DFT results

compound  symmetry  functional  result
K₂PuOs₃O₁₂  C2, #5  r²SCAN  nearest neighbours (Os–O) 1.87 Å; nearest neighbours (Pu–O) 2.13 Å; nearest neighbours (K–O) 2.83 Å
ZrI₂Br  Ama2, #40  r2SCAN+rVV10  resistivity times mean free path along worst axis 969 ×10⁻¹⁶ Ω m²
MnRu₅Ga₄  P4/mmm, #123  r²SCAN  elastic constant (C11) 334 GPa; elastic constant (C12) 166 GPa; elastic constant (C13) 166 GPa; elastic constant (C33) 337 GPa; elastic constant (C44) 132 GPa; elastic constant (C66) 136 GPa
Fr₆SnCl₈  R3̄, #148  r2SCAN+rVV10  energy of formation -2.03 eV/atom
CsK(SH)₂  Pm, #6  r2SCAN+rVV10  mean Bader charge (Cs) 0.80 e; mean Bader charge (K) 0.85 e; mean Bader charge (H) -0.11 e; mean Bader charge (S) -0.71 e
KNa₂YCl₆  R3, #146  r2SCAN+rVV10  energy of formation -2.40 eV/atom
RbNp(SO₄)₂  P2₁/c, #14  r2SCAN+U  energy of formation -2.29 eV/atom
Eu5Mn2O12  C2/m  r²SCAN  magnetisation 1.63 T; spin polarisation at Fermi level 100 %
Nb5GaSb2  I4/mcm  r²SCAN  electrons per atom (filled shells, Nb 4d) 4.4; band centre from the Fermi level (filled shells, Nb 4d) -2.34 eV; electrons per atom (filled shells, Ga 4s) 1.0; band centre from the Fermi level (filled shells, Ga 4s) -7.41 eV; electrons per atom (filled shells, Ga 4p) 2.3; band centre from the Fermi level (filled shells, Ga 4p) -3.31 eV
HfNbN  P3m1  r²SCAN  interband ε2 (0.5 eV) 27; interband ε2 (0.75 eV) 49; interband ε2 (1 eV) 40; interband ε2 (1.25 eV) 30; interband ε2 (1.5 eV) 25; interband ε2 (2 eV) 22
Al₃AsTe₃  Cm, #8  r2SCAN+rVV10  electrons per atom (filled shells, Al 3p) 1.8; electrons per atom (filled shells, As 4s) 1.5; band centre from the valence band top (filled shells, As 4s) -11.83 eV; electrons per atom (filled shells, As 4p) 3.9; band centre from the valence band top (filled shells, As 4p) -3.70 eV; electrons per atom (filled shells, Te 5s) 1.7
Rb₂PuCl₅  Pnma, #62  r2SCAN+rVV10  computed least direct gap 0.96 eV; computed band gap with spin-orbit coupling 0.78 eV
CaPt₂  P6₃/mmc, #194  r²SCAN  bulk modulus 145 GPa
SrUNbO₆  P3̄1c, #163  r2SCAN+U  net moment 0.11 μB/atom
Sc₄AuC₂Sb  P6̄m2, #187  r²SCAN  unscreened plasma energy of free electrons 3.89 eV; least unscreened plasma energy over polarisations 1.17 eV; lowest plasmon 12.98 eV; sunlight absorbed by an opaque piece 49 %; daylight through a 10 nm film 26 %; width of hyperbolic range 0.00 eV
RbNa2PO4  I-42m  HSE06  computed band gap 6.02 eV
AgCuGaF₆  C2/c, #15  r²SCAN  distance to the next valence band of its spin 0.05 eV
Sc₄RhSb  P2₁/m, #11  r²SCAN  site moments (Rh) 0.03 μB; site moments (Sb) -0.04 μB
Eu₄N₂HBr  R3̄m, #166  r²SCAN  energy of formation -1.27 eV/atom
CaAcAsTe  R3m, #160  r2SCAN+rVV10  field gradient Vzz (Ca) 0.15 ×10²¹ V/m²; field gradient's asymmetry (Ca) 0.00; quadrupole coupling size (Ca) 0.148 MHz; highest NQR line (Ca) 0.032 MHz; field gradient Vzz (Ac) 3.46 ×10²¹ V/m²; field gradient's asymmetry (Ac) 0.00
YIr₂Ga₃  Cmcm, #63  r²SCAN  nearest neighbours (Ir–Ga) 2.49 Å; nearest neighbours (Y–Ga) 2.99 Å
Ta5Nb4W  P4/mmm  r²SCAN  nearest neighbours (Ta–W) 2.80 Å; nearest neighbours (Ta–Nb) 2.85 Å
Cs₂NaUCl₆  Fm3̄m, #225  HSE06  computed least direct gap 3.08 eV
Rb₂DyYS₄  P2/m, #10  r2SCAN+rVV10  mean electron mass 0.56 m_e